First-principles data

Ag self-diffusion along the Σ11 (113)[1-10] symmetric tilt grain boundary in fcc Ag by PBEsol (remark: the same calculation in r2SCAN missed its lab check; may depend on the cell's width) => Ag self-interstitial migration energy along [33-2] 0.49 eV